DFT results

According to PBEsol+D3(BJ), Ga2AlB3N2Sb4 (Cm) has a N(E) within ~0.4 eV of EF of 0.196 states/eV per atom. At the PBEsol level, Au2CdGeTe4 (I-4) shows a N(E) within ~0.4 eV of EF of 0.205 states/eV per atom and a highest zone-center phonon frequency of the computed cell of 200.5 cm^-1. According to r²SCAN, La4Zn4Ge2InSn (Imm2) has a N(E) within ~0.4 eV of EF of 0.658 states/eV per atom. At the rVV10 level, PdTeSe (P21/c) (+1.6% uniaxial strain along [010]) shows a N(E) within ~0.4 eV of EF of 0.599 states/eV per atom, a strain energy Es of 0.927 meV per atom and a longitudinal stress in uniaxial tension (+) or compression (−) of 0.680 GPa. According to PBEsol, Ca2Mg2SiGe5 (Pm) has a N(E) within ~0.4 eV of EF of 0.278 states/eV per atom, a highest zone-center phonon frequency of the computed cell of 347.4 cm^-1 and an energy of mixing ΔE_mix (reference states: CaMgSi3 and CaMgGe3, both in space group Pmn21) of -15.19 meV per atom. At the optB88-vdW level, CuGe2Sb2As (Cm) shows a N(E) within ~0.4 eV of EF of 0.148 states/eV per atom. According to MS1, AgAu2Cu5 (Cmmm) has a N(E) within ~0.4 eV of EF of 0.267 states/eV per atom. According to MS-PBEl, YZr4O9 (P1) (at 10 GPa) has a N(E) within ~0.4 eV of EF of 0.265 states/eV per atom.